Computed values

orthorhombic Nb₂VSi₆ in No. 21 | GGA-PBEsol | energy of formation -0.6 eV/atom
tetragonal BaNiS₂ in No. 129, Al_Ni, doped with 25% aluminum | WC | density of states within about 0.4 eV of the Fermi level 0.476 states/eV per atom | spin polarisation near the Fermi level -21.47 % | net spin moment of the cell 1.893 μB | largest spin moment on one atom 0.581 μB
rhombohedral ordered LiMg₀.₇₅Cd₀.₂₅ in No. 166, In_Mg (8-fold site), 1 of 12 replaced | DFT-LDA | density of states within about 0.4 eV of the Fermi level 0.354 states/eV per atom
rhombohedral Sb₂SeTe₂ in No. 160, 2D slab, number of layers: 3 | HSE06@PBE (remark: doubtful) | ionization energy 4.3 eV
β-GaSe in P63/mmc, Cl substituting for Se, under +2.4% of biaxial strain in the (0001) plane, 1 in 16 | PBEsol+D3(BJ) (remark: doubtful: it includes the strain energy of another functional's geometry) | substitution energy 0.4 eV
orthorhombic ordered Ta₀.₅Nb₀.₅As₀.₅P₀.₅ in No. 44, Ge_As, 1 of 9 replaced | r²SCAN | density of states within about 0.4 eV of the Fermi level 0.226 states/eV per atom
hexagonal gallium monotelluride in No. 194, 2D slab, number of layers: 2 | PBE+D3(BJ) | ionization energy 4.9 eV; vs experiment: GaTe (C2/m): ionisation energy 4.95 eV
rhombohedral Hf₂TiSe₆ in No. 148, 2D slab, 1 monolayer | optB86b-vdW | ionization energy 5.4 eV
HfTiGe2O8 in Immm | r²SCAN+rVV10 | highest zone-centre vibration of the computed cell 849.0 cm⁻¹
Cu4TiS4 in I-42m, (001) surface, 21.4 Å film | GGA-PBE | mean distance to the nearest neighbour 2.314 Å | distance between the film's outermost nuclei 18.83 Å | shortest distance between two atoms 2.251 Å
wurtzite gallium(III) antimonide in No. 186 | AM05 | calculated gap between filled and empty levels 0.000 eV
(11-20)-oriented trigonal Ga₂AlP₃ surface in No. 156, film thickness 3.9 Å | PBE+D3 (remark: doubtful: it includes the strain energy of another functional's geometry) | surface energy 0.8 J/m2
Cd2ZnSeTe2 in P3m1, (11-20) surface, 8.8 Å film | r²SCAN (remark: doubtful: it includes the strain energy of another functional's geometry) | surface energy 0.3 J/m2
4H-stannic sulfide in No. 186, 2D slab, number of layers: 4 | RPBE+D3 | ionization energy 6.6 eV; vs experiment: SnS2 (P-3m1): ionisation energy 6.44 eV (single crystal, 300 K, slight surface contamination, possible band bending, XPS)
C15b ZrNi₅ | r²SCAN+rVV10 (remark: doubtful) | density of states within about 0.4 eV of the Fermi level 0.877 states/eV per atom | spin polarisation near the Fermi level -47.85 %
(100)-oriented orthorhombic ordered Cd₀.₅Hg₀.₅S surface in No. 31, film thickness 4.2 Å | RPBE | electron affinity 3.8 eV
PbSnO2 in P4mm, sheet, 4 layers | r²SCAN+rVV10 (remark: doubtful) | work function 1.7 eV
tetragonal Mg₂AsH in No. 123, Se_As, 1 of 8 replaced | GGA-PBE (remark: doubtful: it includes the strain energy of another functional's geometry) | substitution energy -0.9 eV
(0001)-oriented hexagonal Mn₃Ir surface in No. 194, film thickness 8.1 Å | r²SCAN (remark: doubtful) | density of states within about 0.2 eV of the Fermi level 1.145 states/eV per atom
(010)-oriented M'-yttrium orthotantalate surface in No. 13, film thickness 5.4 Å | GGA-PBE | electron affinity 2.8 eV
(10-10)-oriented trigonal Zr₂NbC₂N surface in No. 164, film thickness 5.6 Å | r²SCAN+SOC | density of states within about 0.2 eV of the Fermi level 0.596 states/eV per atom
monoclinic GaNbS₂Se₂ in No. 6 | r²SCAN+D3(BJ) | lattice constant a 5.922 Å | lattice constant b 3.529 Å | lattice constant c 6.490 Å | density 4.726 g/cm³ | mean distance to the nearest neighbour 2.399 Å | β of the conventional cell 94.69 °
(100)-oriented orthorhombic Ni₃Sn surface in No. 59, film thickness 10.5 Å | PET-OMat-S (machine-learned potential) | surface energy 1.4 J/m2
rhombohedral NbWS₄ in No. 160, Ta_Nb, 1 of 4 replaced | PET-OMat-S (machine-learned potential) (remark: doubtful: it includes the strain energy of another functional's geometry) | substitution energy -0.1 eV
monoclinic ordered In₀.₇₅Al₀.₁₂₅Ga₀.₁₂₅N in No. 8 | GGA-PBEsol | volume 14 Å³/atom
W2Se3Te in P3m1 | PBE+D3(BJ) | lattice constant a 3.329 Å | lattice constant c 13.01 Å
(10-10)-oriented trigonal Al₆SbAs₅ surface in No. 157, film thickness 18.3 Å | GGA-PBEsol | mean distance to the nearest neighbour 2.461 Å | distance between the film's outermost nuclei 16.77 Å | shortest distance between two atoms 2.396 Å
monoclinic AlTaO₄ (aluminum orthotantalate) in No. 12, (100) slab, film thickness 17.4 Å | DFT-LDA (remark: doubtful: it includes the strain energy of another functional's geometry) | surface energy 1.8 J/m2
ferroelectric sodium nitrite, neutral V_Na, 32 atoms per supercell | PBE+D3(BJ) | net spin moment of the cell 0.998 μB | largest spin moment on one atom 0.128 μB
monoclinic Ti₄Ta₂NbMoC₈ in No. 6 | PET-OMAD-S (machine-learned potential) | transverse speed of sound in a polycrystal 4.343 km/s | elastic Debye temperature 659.1 K
B4N3P in Cm, (010) surface, 6.8 Å film | GGA-PBE | calculated smallest direct gap 2.548 eV
orthorhombic MoAl₂ in No. 65, Ga_Al (site 2 of 3), 1 of 36 replaced | PET-OMat-S (machine-learned potential) | substitution energy 0.2 eV